Computed values

Task: estimate the r2SCAN result for Mo2IrPt (space group Pmm2).
Answer: shear modulus G 180 GPa, elastic modulus (E) 454 GPa, Poisson's coefficient ν 0.26, mass density 16.1 g/cm^3, bulk modulus 316 GPa and elastic anisotropy (universal index) 0.09